[rev-vdW-DF2] NH3-covered Si-terminated MnP-type RhSi(011) (cell setting b < a < c), supercell area of 1.58 nm²: surface work function at 0.6 adsorbates/nm² = 4.08 eV, Bader net charge per adsorbed species (mean) at 0.6/nm² = 0.01 e, surface work function at 2.5 adsorbates/nm² = 2.49 eV, Bader net charge per adsorbed species (mean) at 2.5/nm² = -0.03 e, surface work function at 3.8 adsorbates/nm² = 2.05 eV, Bader net charge per adsorbed species (mean) at 3.8/nm² = -0.08 e
[r2SCAN+rVV10] F adsorbed on clean Al(111), coverage 3.6 nm⁻², 0.83 nm² supercell (remark: a rebuilt layer, which a real surface needn't reach; this method missed its lab check on level shifts): WF = 4.92 eV, ΔΦ relative to the unmodified surface = 0.73 eV
[rev-vdW-DF2] adlayer of TiCp on Si-terminated TiSi(210) (axes b < c < a), supercell area of 1.95 nm² (remark: the program warned about an electronic state): surface work function at 4.1 adsorbates/nm² = 3.40 eV, Bader net charge per adsorbed species (mean) at 4.1/nm² = 0.34 e
[r2SCAN+rVV10] pseudomorphic Mo on Ir(100), 1 monolayer: WF = 4.95 eV, closest film–substrate contact to Ir, first film layer = 2.70 Å, average Bader charge of the first-layer atoms = 0.41 e, size of the outermost atomic layer's Hirshfeld spin moment, per atom = 0.00 Bohr magnetons, d-band center of the top layer relative to the Fermi level = -0.26 eV
[rev-vdW-DF2] CO-covered Al/Ni-terminated NiAl(110), supercell area of 0.94 nm² (remark: a forced packing, past saturation): surface work function at 14.9 adsorbates/nm² = 5.97 eV, Bader net charge per adsorbed species (mean) at 14.9/nm² = -0.40 e, surface work function at 17.0 adsorbates/nm² = 5.68 eV, Bader net charge per adsorbed species (mean) at 17.0/nm² = -0.34 e
[rev-vdW-DF2] an adlayer of atomic P on Cu(111), 0.9 nm² cell: surface work function at 15.5 adsorbates/nm² = 4.81 eV, Bader net charge per adsorbed species (mean) at 15.5/nm² = -0.09 e
[PBEsol on rescaled r2SCAN geometries] Au [Fm-3m], free-standing 0.87 nm diameter [100] nanowire, 14 atoms per repeat (remark: this method missed its lab check on elements' work functions; partly reconstructed from the ideal cut): work function Φ = 5.38 eV
[r²SCAN] RuAl [Pm-3m], free-standing 2.95 nm thick (110) film, 14 atomic layers, with 7.9 N atoms/nm² adsorbed in an ordered layer on the top face (remark: this method missed its lab check on elements' work functions; magnetic here, unlike the bulk, perhaps spuriously): work function Φ averaged over both faces = 5.27 eV